{"compound": "CdInPS", "space_group": "R3m", "system": "Cd vacancy", "method": "hybrid DFT (HSE06)", "transition level above valence band (+2/-1) [eV]": 0.22, "transition level below conduction band (+2/-1) [eV]": 1.36, "transition level above valence band (-1/-2) [eV]": 0.88, "transition level below conduction band (-1/-2) [eV]": 0.70}
{"compound": "CuGa3As2Te2", "space_group": "P-4m2, no. 115", "system": "fluorine replacing tellurium", "method": "r²SCAN+rVV10 with HSE06 band edges", "remark": "further charges may be stable", "transition level above valence band (+1/-1) [eV]": 0.59, "transition level below conduction band (+1/-1) [eV]": 0.34}
{"compound": "Li8PbO6", "space_group": "R-3, no. 148", "system": "chlorine replacing oxygen", "method": "hybrid DFT (HSE06)", "remark": "further charges may be stable", "transition level above valence band (+1/0) [eV]": 3.44, "transition level below conduction band (+1/0) [eV]": 0.65, "transition level above valence band (0/-1) [eV]": 3.47, "transition level below conduction band (0/-1) [eV]": 0.61}
{"compound": "monoclinic Ba2BiTaO6", "system": "lead replacing bismuth", "method": "hybrid DFT (HSE06)", "remark": "The perfect crystal gains by a distortion that a defect or a carrier set off in another calculation, so it is probably unstable at 0 K, and these numbers are for the undistorted form", "transition level above valence band (+1/-1) [eV]": 1.04, "transition level below conduction band (+1/-1) [eV]": 2.49}
{"compound": "InF3", "space_group": "R-3c, no. 167", "system": "fluorine self-interstitial", "method": "hybrid DFT (HSE06)", "transition level above valence band (+1/0) [eV]": 1.31, "transition level below conduction band (+1/0) [eV]": 5.14, "transition level above valence band (0/-1) [eV]": 2.54, "transition level below conduction band (0/-1) [eV]": 3.91}
{"compound": "La2SiO4Se", "space_group": "Pbcm, no. 57", "system": "vacancy on the silicon sublattice", "method": "r²SCAN with HSE06 band edges", "remark": "further charges may be stable", "transition level above valence band (-3/-4) [eV]": 0.96, "transition level below conduction band (-3/-4) [eV]": 2.79}
{"compound": "Si2Se3S", "space_group": "Cm, no. 8", "system": "vacancy on the selenium sublattice, Wyckoff site 2a, x = 0.12, y = 0, z = 0.35", "method": "r²SCAN+rVV10 with HSE06 band edges", "transition level above valence band (0/-1) [eV]": 2.72, "transition level below conduction band (0/-1) [eV]": 0.17}
{"compound": "CaB4O7", "space_group": "Pmn21", "system": "B vacancy, site 4b at 0.25 0.82 0.02", "method": "r²SCAN with HSE06 band edges", "remark": "further charges may be stable", "transition level above valence band (-2/-3) [eV]": 3.75, "transition level below conduction band (-2/-3) [eV]": 4.84}